Computed values

Within r2SCAN+rVV10 with HSE06 band edges, palladium (111)/ML palladium diselenide (remark: this method failed a lab check: a barrier's change between two contacts, against spectra) is found to have an electron Schottky barrier of 1.015 eV and a hole Schottky barrier of 1.23 eV.

Within r2SCAN with HSE06 band edges, β-Ga2O3 (010) with a Hf2Cu overlayer (remark: this method failed its lab check) is found to have an electron Schottky barrier of 0.16 eV and a hole Schottky barrier of 4.03 eV.

Within r2SCAN+rVV10 with HSE06 band edges, Fm-3m LaTe(100) on Fm-3m GeTe(100) (remark: this method failed a lab check: a barrier's change between two metals on one substrate) is found to have an electron Schottky barrier of -0.02 eV and a hole Schottky barrier of 0.30 eV.

C in place of Si at the interface of Er3Si5(0001) on Si(111) (1.3×10¹⁴ per cm²) was studied in HSE06 (remark: another sort of site lies lower; an idealized interface; the same calculation in r2SCAN failed its lab check), where its barrier height for electrons (ΦB,n) equals 0.21 eV and its ΦBp equals 0.94 eV.

Within r2SCAN with HSE06 band edges, AlGaN2 (0001) with an YPt2 overlayer (remark: this method failed its lab check) is found to have an electron Schottky barrier of 2.90 eV and a hole Schottky barrier of 1.29 eV.

Within r2SCAN with HSE06 band edges, silicon (111) with a platinum silicide overlayer, with segregated Zr (remark: this method failed its lab check) is found to have an electron Schottky barrier of 0.48 eV and a hole Schottky barrier of 0.64 eV.

Within r2SCAN with hybrid band edges, the gallium nitride–amorphous Si0.9P0.1O1.76N0.2 interface (remark: a learned potential made the glass; this method failed a lab check: barrier for electrons) is found to have an electron tunneling barrier of 3.658 eV.

a gold (001)/Sr-terminated strontium stannate (010) stack was studied in r2SCAN+rVV10 with HSE06 band edges, where its electron Schottky barrier equals 1.71 eV.

cubic LaPb3 (110) on a rhombohedral germanium telluride (11-20) substrate was studied in r2SCAN+rVV10 with HSE06 band edges (remark: this method failed a lab check: a barrier's change between two metals on one substrate), where its electron Schottky barrier equals 0.44 eV.

silicon (001) with a C49-TiSi2 overlayer, with segregated O was studied in r2SCAN with HSE06 band edges (remark: this method failed its lab check), where its electron Schottky barrier equals 0.66 eV and its hole Schottky barrier equals 0.46 eV.

Within r2SCAN with HSE06 band edges, 3C-SiC (110) with a Zr2Rh overlayer (remark: this method failed its lab check) is found to have an electron Schottky barrier of 0.60 eV and a hole Schottky barrier of 1.62 eV.

Within r2SCAN+rVV10 with HSE06 band edges, P21/m Ir4Si5(001) on P4/nmm BaHfN2(001) (remark: this method failed a lab check: a barrier's change between two metals on one substrate) is found to have an electron Schottky barrier of 0.13 eV and a hole Schottky barrier of 2.01 eV.